DFT results

1. C15 LaCo₂: optB88-vdW volume 15.9 Å³/atom
2. Ta₂CuAl (space group I4/mmm): HSE06 volume 15.7 Å³/atom
3. Au₅Ag (space group P4/mmm): LDA volume 16.5 Å³/atom
4. Mg₂Rh₆C (space group Fm3̄m): SCAN volume 13.3 Å³/atom
5. SrMgTaPt₂ (space group I4̄m2): r²SCAN volume 21.6 Å³/atom
6. GaAlN2 (space group P4/mmm), at 6 GPa: r²SCAN volume 8.7 Å³/atom
7. Mn2AlPb (space group I4mm): HSE06 volume 15.7 Å³/atom
8. Hf5Sc3In (space group Fmm2): r²SCAN volume 22.6 Å³/atom